Simulation summary

Calculations on Ag$_3$AlLa$_2$ (Fmmm, no. 69) with optB88-vdW yield a calculated bandgap of 0.00 eV.